Q: What does r²SCAN-L give for Ca2Cu4SeS3 [Cm, monoclinic]?
A: The electron effective mass is 0.20 m_0.

Task: estimate the LDA result for TaTi2CN2 [Cm, monoclinic].
Answer: theoretical E_gap 0.00 eV